DFT results

the reaction Ru(EtCp)(dmpd)* → Ru(EtCp)* + dmpd* on Ru(0001) (dmpd: 2,4-dimethylpentadienyl) was studied in harmonic transition-state theory on rev-vdW-DF2 (remark: this method missed its lab check on barriers; only an estimate, as no saddle converged), where its log10 of the site-normalized backward rate constant in s⁻¹ at unit coverages, 300 °C equals -18.9 and its common logarithm of the reaction probability per molecule striking the surface from the gas at 300 °C equals 0.0. Within HSE06+D3(BJ)//r2SCAN+rVV10, a single Mo adatom on hydroxylated α-Al2O3(0001), with 15.3 bridging OH per nm² (unreacted with the surface) (remark: the same calculation in r2SCAN+rVV10 missed its lab check; rests on an intact structure that is metastable against reacting with the surface) is found to have an E_bind vs. free atom (> 0 if bound) of 0.75 eV. A silicon antisite on the carbon site adjacent to vanadium replacing silicon in 4H-silicon carbide (4H polytype, charge +2, Cs symmetry, local vibrational mode: the 2nd highest of 5, mostly of atoms other than the defect's Si, in a phonon gap) was studied in PBEsol at r2SCAN's lattice (remark: its lab check passed, but had no case like this), where its harmonic frequency ω equals 693 cm⁻¹. Yttrium replacing hafnium (Y(Hf)) in orthorhombic hafnium oxide [Pca2₁] was studied in r2SCAN with HSE06 band edges + a polaron self-interaction correction (remark: a charge may not be stable; less sure for a partly filled d or f shell; the host's gap may be too narrow; the carriers probably lie mostly on the host's atoms; this method missed its lab check), where its (−1/0) thermodynamic transition level above the valence band edge equals 0.81 eV and its (−1/0) thermodynamic transition level below the conduction band edge equals 5.28 eV. the reaction Ir(CH2CHCH2)2(CH2CCH2)* → Ir(CH2CHCH2)2* + CH2CCH2* on Ir(211) was studied in harmonic transition-state theory on optB88-vdW//rev-vdW-DF2 (remark: the same calculation in rev-vdW-DF2 missed its lab check on barriers), where its log10 of the rate constant of the forward reaction in s⁻¹ at 200 °C equals 12.0, its log10 of the rate constant of the forward reaction in s⁻¹ at 300 °C equals 12.2, its log10 of the rate constant of the forward reaction in s⁻¹ at 400 °C equals 12.3 and its log10 of the site-normalized backward rate constant in s⁻¹ at unit coverages, 300 °C equals 7.9. Within transition-state theory on optB88-vdW//r2SCAN+rVV10, the reaction MoO2Cl2 → MoO2Cl* + Cl* at a full inhibitor layer of butylphosphonic acid (bound by BuPO3H2 → PC4H10O3* + ½ H2; 5.9 per nm²), less one molecule per cell, on clean (110) surface of molybdenum (A = 1.54 nm², P = 10 Pa) (remark: not checked against measurements; from a constrained structure, not a true saddle; other bonds change too; the adsorbed precursor is ionized, so this holds only at about one per cell; the product can fall back, so it assumes a further step that takes 1 s; the reference layer relaxed to a lower form; the top may be a constrained point on the way into the layer; with estimated vibrations) is found to have a log10 of the site-normalised net rate (s⁻¹) at 250 °C, parallel reactions not considered of -8.0, a log10 of the site-normalised net rate (s⁻¹) at 400 °C, parallel reactions not considered of -8.8 and a log10 of the site-normalised net rate (s⁻¹) at 550 °C, parallel reactions not considered of -9.8. Within DFT (r2SCAN), O vacancy close to the Si(110)/SiO₂ interface (3.4 Å into the amorphous SiO₂ from interface 2, site bonded to 2 Si, E_F at the VBM of Si, vs. O₂ molecules) (remark: one site in one model; not checked against measurements) is found to have a formation energy of the defect with charge q = +2 of 6.17 eV and a formation energy of the defect with charge q = 0 of 5.32 eV. A freestanding (110) thin film (t = 1.82 nm) of cubic nickel monoaluminide [Pm3̄m] (slab of 9 atomic layers, ordered N adlayer (8.6 atoms/nm²) on the top surface, 300 K, transport along [001]) was studied in PBEsol on rescaled r2SCAN geometries (remark: not checked against measurements), where its Sharvin conductance per unit width with E_F shifted by -0.2 eV equals 19.7 G₀/nm, its Sharvin conductance per unit width with E_F shifted by -0.1 eV equals 18.7 G₀/nm, its Sharvin conductance per unit width with E_F shifted by +0.1 eV equals 18.1 G₀/nm and its Sharvin conductance per unit width with E_F shifted by +0.2 eV equals 18.2 G₀/nm. gaseous Ga(O2CH)3 (name: tris(formato)gallium) was studied in PBE0-D3(BJ)//ωB97X-D3(BJ) (remark: not checked against measurements), where its vertical IE equals 11.04 eV, its adiabatic ionisation potential (AIP) for forming the rearranged cation equals 10.11 eV, its adiabatic electron affinity including structural rearrangement of the anion equals 1.06 eV and its vertical detachment energy (VDE) of the structurally rearranged anion equals 3.53 eV. the gas-phase dissociation Pt(CO)3(NH3) → Pt(CO)3 + NH3 was studied in r2SCAN-D4//ωB97X-D3(BJ) (remark: not checked against measurements), where its bond cleavage energy at 0 K equals 0.31 eV. Within ωB97M-V/SMD//B3LYP-D4, the aqueous oxidation of the Si-Ge bond of SiH(GeH3)2-GeH3 (a cluster model of SiGe) by HO2⁻ (3 further explicit waters, etchant at 1 mol/L, multistep oxidation) (remark: this method missed its lab check; ωB97M-V's barriers for Ge and SiGe are far above those from measured etch rates) is found to have a gas-phase electronic contribution to the activation free energy at 25 °C of -71.4 kJ/mol, a continuum solvation term of the activation Gibbs energy ΔG‡ at 25 °C of 83.4 kJ/mol, a ΔZPE term of the free-energy barrier ΔG‡ at 25 °C of 1.1 kJ/mol, a thermal enthalpy contribution to the Gibbs free energy of activation at 25 °C of 2.9 kJ/mol and an entropic contribution (−TΔS‡) to the Gibbs free energy of activation at 25 °C of 47.2 kJ/mol. Within B2GP-PLYP-D3(BJ)//ωB97X-D3(BJ), the gas-phase dissociative ionization e⁻ + NiCl2(PH3) → NiCl(PH3)⁺ + Cl + 2 e⁻ (remark: not checked against measurements) is found to have a thermodynamic energy threshold E_thr at 0 K of 11.12 eV. the second intermediate in the aqueous cleavage of the Si-Si bond of Si(SiH3)2(OH)-SiH3 (a cluster model of silicon) by HF2⁻ (4 further explicit waters, etchant at 1 mol/L, associative path; at this point: with the bond broken and a new group on the center) was studied in B3LYP-D4/C-PCM, where its Si–Si(leaving group) distance equals 3.984 Å, its length of the new Si-F bond equals 1.653 Å and its entering group–reaction centre–leaving group bond angle equals 178 °. Al(N(CH3)3) adsorbed on Cu(111) was studied in RPBE//rev-vdW-DF2 (remark: the same calculation in rev-vdW-DF2 missed its lab check), where its E_f (vs. Al(s), CH₄(g), NH₃(g), H₂(g)) equals 3.02 eV. the dissociation of adsorbed Ru(C₂H₄)F₄ into adsorbed RuF₄ and C₂H₄ on the Al-terminated RuAl(100) surface was studied in harmonic transition-state theory on RPBE//rev-vdW-DF2 (remark: only an estimate, as no saddle converged), where its log10 of the rate constant of the forward reaction in s⁻¹ at 200 °C equals 7.0, its log10 of the rate constant of the forward reaction in s⁻¹ at 300 °C equals 8.4, its log10 of the rate constant of the forward reaction in s⁻¹ at 400 °C equals 9.5 and its log10 of the site-normalized backward rate constant in s⁻¹ at unit coverages, 300 °C equals 9.8. An O atom (bonded to 3 In and 1 Ga at 1.87 to 2.26 Å) in a-InGaO (In:Ga = 1:1) (defect-free, melt-quenched sample 3) was studied in DFT (r2SCAN) (remark: such values missed their lab check; a learned potential made the glass), where its ¹⁷O C_Q equals -2.27 MHz and its asymmetry η_Q of the quadrupole coupling tensor equals 0.13. Within LC-ωPBE-D3(BJ)/SMD//B3LYP-D4, aqueous Si–N cleavage of the Si(NH₂)₂F-NHSiH₃ cluster model of SiN_x with water as the reactant and H₂SO₄ as the promoter (associative route in 1 M pre-associated etchant with 3 extra explicit solvent waters) (remark: this method missed its lab check; the change with temperature is unreliable; probably overstates the barrier, as another protonated group would leave first; ωB97M-V's Si-N barriers are far below those from measured etch rates) is found to have a per-bond log10 TST rate (rate in s⁻¹) for 1 M preassociated etchant at T = 80 °C of 1.9 and a per-bond log10 TST rate (rate in s⁻¹) for 1 M preassociated etchant at T = 160 °C of 3.9. an unsupported 2-cation-layer ZrO₂ (110) slab cleaved from the centrosymmetric orthorhombic Pbcn phase (indexed with a = 5.0 Å, b = 5.6 Å, c = 5.2 Å, no adsorbates, symmetry imposed) was studied in HSE06 on r2SCAN+rVV10 geometries (remark: not checked against measurements; the Pbcn crystal isn't quite a minimum; keeps its phase only while its symmetry is held; the k-mesh can miss a band edge), where its IP (average of both sides) equals 7.39 eV, its mean electron affinity of the two faces equals 1.74 eV and its computed band gap E_g (counting any surface states) equals 5.64 eV. Within r2SCAN ΔSCF on r2SCAN+rVV10 geometries, a C atom (in a molecule with no bond to the surface; bonded to 3 H and C; one of 4 alike) of intact adsorbed Si(OEt)4 on amorphous SiO₂ with 4.1 OH groups/nm² (0.69 nm⁻² coverage) (remark: not checked against measurements; one small patch, and a learned potential made the glass; the surface is metastable, as it has a lower form) is found to have a core-level C 1s binding-energy shift (relative to C bonded to 3 H and C in gaseous Si(OEt)4) of -0.01 eV, an initial-state part of the C 1s shift (relative to C bonded to 3 H and C in gaseous Si(OEt)4) of 0.43 eV and a final-state (screening) part of the C 1s shift (relative to C bonded to 3 H and C in gaseous Si(OEt)4) of -0.44 eV. Within DFT (r2SCAN), an O vacancy with added H near the interface of SiO2 on the polar faces of GaN (0.7 Å inside the a-SiO₂ layer, measured from interface 1 with the Ga-face (0001) of GaN) (remark: one site in one model; not checked against measurements) is found to have a binding energy (positive if bound) relative to interstitial H 3.9 Å into the amorphous SiO2 (Fermi level at mid-gap of GaN) of 0.08 eV. Within rev-vdW-DF2, the reaction Mo((CH3)3CN)2(N(CH3)2)(NH2)* → Mo((CH3)3CN)2(N(CH3)2)* + NH2* on Mo/N-terminated β-Mo2N(001) (remark: this method puts whole depositions too far uphill; the program warned about an electronic state) is found to have a ΔE_rxn (species adsorbed separately) of 0.57 eV. Within scalar-relativistic PBE0, the helium–xenon neutral-atom pair in isolation (pair energy minus the sum of the isolated-atom energies, lowest state found) (remark: the same calculation in r2SCAN missed its lab check on noble gases' repulsion below 80 eV) is found to have an interaction energy at a separation of 1.4 Å of 9.979 eV, an interaction energy at a separation of 1.5 Å of 7.464 eV, an interaction energy at a separation of 1.6 Å of 5.555 eV, an interaction energy at a separation of 1.8 Å of 3.018 eV, an interaction energy at a separation of 2 Å of 1.598 eV and an interaction energy at a separation of 2.2 Å of 0.826 eV. A substitutional aluminum dopant (Al(Au)) in gold was studied in DFT-PBEsol (remark: this method missed its lab check), where its ΔE^f (hydrostatic, ΔV/V_0 = -1.5%) equals -35 meV, its ΔE^f (hydrostatic, ΔV/V_0 = +1.5%) equals 31 meV, its ΔE_f at -2% biaxial strain in the (111) plane equals -79 meV, its ΔE_f at +2% biaxial strain in the (111) plane equals -19 meV, its change in defect formation energy at -1% strain under uniaxial stress along [100] equals -7 meV and its change in defect formation energy at +1% strain under uniaxial stress along [100] equals -3 meV. GaN (wurtzite), Ca content 12.5% and Ti content 12.5% of cation sites (stress-free, Ga₃₆Ca₆Ti₆N₄₈ SQS supercell, one configuration) was studied in DFT (LDA) (remark: not checked against measurements), where its square of the thickness-mode electromechanical coupling factor k_t equals 4.4 %. A nitrogen antisite on the oxygen site adjacent to the hydrogen interstitial (N(O)–Hᵢ) in orthorhombic disilicon dinitride oxide [Cmc2₁] (charge +1, spin 1/2, about Cs symmetry, nucleus: Si with 1 O at 1.62 Å and 3 N at 1.72 to 1.73 Å, 3.84 Å from the atom with the most spin, mean of 2 alike) was studied in DD-PBE0 on HSE06 geometries, where its spin-up minus spin-down electron count in the atom's Voronoi cell equals 0.000 electrons. An O atom (of a hydroxyl; neighbours Zn at 2.05 Å (which has 4 O), Ga at 2.06 Å (5 O), In at 2.59 Å (6 O); H at 0.976 Å; 0.98 Å from the defect) at interstitial H (charge +1; as a hydroxyl; nearest metals Ga at 2.4 Å, Zn at 2.5 Å, Zn at 2.6 Å, In at 2.9 Å and Zn at 2.9 Å) in amorphous InGaZnO4 (cooled at 270 K/ps) was studied in HSE06 on r2SCAN geometries (remark: such values missed their lab check; a learned potential made the glass; includes a lasting rearrangement of the glass), where its ¹⁷O C_Q equals -5.18 MHz and its asymmetry η_Q of the quadrupole coupling tensor equals 0.70. gaseous MnCl(CO)3 (name: tricarbonylchloromanganese) was studied in ωB97M-V//ωB97X-D3(BJ), where its cation energy change on optimisation from the neutral molecule's geometry equals -2.34 eV and its anion relaxation energy (E_relaxed − E_neutral geometry) equals -0.27 eV. Within r2SCAN+rVV10, SiH₃Cl adsorbed on the clean, buckled-dimer Si(100)-p(2×2) surface (molecular adsorbate, areal density 0.85 nm⁻²) (remark: at best metastable, as a reacted form is lower in r2SCAN+rVV10) is found to have a length of the shortest adsorbate-to-surface Cl-Si bond of 2.61 Å, a largest change in d(Si–Cl) from the free to the adsorbed molecule of 0.056 Å and a largest change in d(Si–H) from the free to the adsorbed molecule of -0.004 Å. Within ωB97X-D3(BJ), gaseous TiBr⁻ (triplet, anion of: titanium monobromide) is found to have an interatomic distance d(Ti-Br) of 2.535 Å. Within ωB97M-V//ωB97X-D3(BJ), the gas-phase dissociative ionization e⁻ + Fe(C2Me2)(CO)3 → Fe(CO)3 + MeC≡CMe⁺ + 2 e⁻ (C2Me2: 2-butyne) (remark: not checked against measurements; the double hybrid and the other functionals disagree) is found to have a thermodynamic energy threshold E_thr at 0 K of 10.85 eV. Within r2SCAN+rVV10 on rescaled r2SCAN geometries, H trapped at a vacancy of Al in TiAl [P4/mmm] (H next to 4 Ti) (remark: not checked against measurements; run without spin, though r2SCAN would give the crystal moments) is found to have an interstitial H–vacancy binding energy without zero-point correction (positive = attractive) of 0.68 eV and an energy released when the vacancy captures an interstitial H atom (positive if exothermic, with r²SCAN zero-point correction) of 0.68 eV. Within rev-vdW-DF2//r2SCAN+rVV10, the etch step CHF3(g) → CF2 (near the surface, with no covalent bond to it) + F (on 1 Ti) + H (on 1 O) (CHF3 breaking its C-F bond) on bare anatase TiO₂(001) (1.28 nm² surface cell) (remark: not checked against measurements; a higher saddle may lie on the way; the saddle covers only a later part of the step; the saddle covers only part of the step) is found to have an activation barrier in the reverse direction of 0.14 eV.